Simulation summary

Task: estimate the r2SCAN+rVV10 result for an O atom (bonded to S, and to Ru of the surface; one of 2 alike) of intact adsorbed MeSO3H on bare Ru(0001) (coverage 0.99 per nm²) (remark: at best metastable, as a reacted form is lower).
Answer: r(O-S) 1.45 Å, adsorbate–surface O–Ru bond length 2.31 Å and height z (z = 0 at the top heavy atom of the adsorbate-free surface) 2.3 Å

Q: What does r2SCAN+rVV10 give for a surface O atom (bonded to S of the adsorbate; 1.5 Å above the adsorbate-free surface's top heavy atom) beside reacted SF4 (split into F2OS (with O from the slab, on Ir) and 2 × F (on Ir)) on p(2×2)-O/Ir(111) (0.25 ML, fcc hollow) (coverage 0.98 per nm²) (remark: other products may be lower)?
A: The d(O–S_ads) is 1.43 Å.

Q: What does r2SCAN+rVV10 give for an O atom (in OS; bonded to S, and to Si of the surface) of reacted SOCl2 (split into OS (on Si) and 2 × Cl (on Si)) on clean (100) surface of silicon with p(2×2) ordering of buckled dimers (coverage 0.85 per nm²) (remark: other products may be lower)?
A: The r(O-S) is 1.71 Å, the adsorbate–surface O–Si bond length is 1.68 Å and the height z (z = 0 at the top heavy atom of the adsorbate-free surface) is 1.1 Å.

Q: What does r2SCAN+rVV10 give for an O atom (bonded to S) of intact adsorbed SO2 on bare, unpassivated (110) RuAl (coverage 1.00 per nm²)?
A: The r(O-S) is 1.45 Å and the height z (z = 0 at the top heavy atom of the adsorbate-free surface) is 3.0 Å.

Q: What does r2SCAN+rVV10 give for an O atom (in CH3O3S; bonded to S; accepting an H bond from O) of reacted MeSO3H (split into CH3O3S (on Mo) and H (on O)) on Mo(110) with one threefold-site O atom per two top-layer Mo atoms (2×1 periodicity) (coverage 0.89 per nm²) (remark: other products may be lower)?
A: The r(O-S) is 1.44 Å, the accepted H-bond length (H···acceptor, O donor) is 1.94 Å and the height z (z = 0 at the top heavy atom of the adsorbate-free surface) is 2.4 Å.

Task: estimate the r2SCAN+rVV10 result for an O atom (in CH3O3S; bonded to S, and to In of the surface; one of 3 alike) of the adsorbed product of the step OH* + MeSO3H → O3SMe* + H2O on hydroxylated (111) surface of bixbyite-type In2O3 with a bridging OH coverage of 3.4 nm⁻² (coverage 0.56 per nm²) (remark: the product may have lower forms).
Answer: r(O-S) 1.46 Å, adsorbate–surface O–In bond length 2.33 Å and height z (z = 0 at the top heavy atom of the adsorbate-free surface) 0.5 Å

Q: What does r2SCAN+rVV10 give for an O atom (in a molecule with no bond to the surface; bonded to S; accepting 2 H bonds from O) of intact adsorbed MeSO3H on (101) surface of α-cristobalite SiO2 with a single-silanol density of 4.9 nm⁻² (coverage 0.61 per nm²)?
A: The r(O-S) is 1.46 Å, the shortest H···acceptor distance among hydrogen bonds accepted from O is 1.72 Å and the height z (z = 0 at the top heavy atom of the adsorbate-free surface) is 1.2 Å.

Task: estimate the r2SCAN+rVV10 result for an O atom (in OS; bonded to S, and to Al of the surface) of reacted SOCl2 (split into OS (on Al and Ni) and 2 × Cl (on Al and Ni)) on bare, unpassivated (110) NiAl (coverage 1.08 per nm²) (remark: other products may be lower).
Answer: r(O-S) 1.65 Å, adsorbate–surface O–Al bond length 1.79 Å and height z (z = 0 at the top heavy atom of the adsorbate-free surface) 1.8 Å

Task: estimate the r2SCAN+rVV10 result for an O atom (in CH3O3S, which has no bond to the surface; bonded to S; accepting 2 H bonds from O) of reacted MeSO3H (split into CH3O3S (with no bond to the surface) and H (on O)) on hydroxylated α-Al2O3(0001), with 15.3 bridging OH per nm² (coverage 0.73 per nm²) (remark: other products may be lower).
Answer: r(O-S) 1.50 Å, shortest H···acceptor distance among hydrogen bonds accepted from O 1.47 Å and height z (z = 0 at the top heavy atom of the adsorbate-free surface) 2.3 Å